DFT results

- Ag1 Au3 Cu2 (space group C2/m): HSEsol (remark: doubtful: the cell and its end members may not have kept one structure) mixing enthalpy with respect to P4/mmm AuCu and P4/mmm AuAg 27.83 meV atom⁻¹